Simulation summary

DFT (PBEsol) run on SrPtCu (P-6m2) finished: (ρλ)_avg over directions = 16.29 10⁻¹⁶ Ω m², product of resistivity and electron mean free path in the ab plane = 12.72 10⁻¹⁶ Ω m², ρ × λ parallel to the c axis = 37.09 10⁻¹⁶ Ω m², ν (Hill average) = 0.320, longitudinal sound speed in the polycrystalline material = 3.604 km s⁻¹, S-wave velocity of the polycrystalline material = 1.852 km s⁻¹
EAM (force field) run on Zr2PdAl3 (R-3m) (remark: doubtful: it relaxed to a cell whose proportions differ from the given one's by over 8%) finished: K0 = 122 GPa
GFN1-xTB (tight binding) run on Cu2ZnI3Cl (Cm) (remark: doubtful) finished: average electron effective mass = 0.30 mₑ
r2SCAN meta-GGA run on Cd2B (P-3m1) finished: E_f = 0.26 eV atom⁻¹
r²SCAN+rVV10 run on Pd4GeSi (P4mm), lattice fixed to that of Ni4GeSi finished: theoretical band-gap energy = 0.00 eV
r²SCAN+rVV10 run on Nb10FeRe (I4/mmm) finished: DOS within ~0.4 eV of EF = 0.934 states/eV per atom, spin polarization ratio near the Fermi energy = -0.06 %, highest spin moment of any atom = 2.143 Bohr magnetons
DFT (PBEsol) run on Rb2NaAgTiS4 (C222) finished: theoretical band-gap energy = 1.74 eV
PET-MAD-S 1.6+D3(BJ) (machine-learned potential) run on HfTeSe2S2 (P-1) finished: E_f = -0.86 eV atom⁻¹